Computed values

Task: estimate the LDA result for Sn2S2SeTe (space group #156) (under -2% of biaxial strain in the (0001) plane (on the ordered crystal's own axes)).
Answer: density of states N(E) averaged over approximately E_F ± 0.4 eV 0.263 states/eV per atom

Task: estimate the PBEsol result for MoNiP2 (space group #164) (under +0.8% of biaxial strain in the (0001) plane (on the ordered crystal's own axes)).
Answer: density of states N(E) averaged over approximately E_F ± 0.4 eV 0.326 states/eV per atom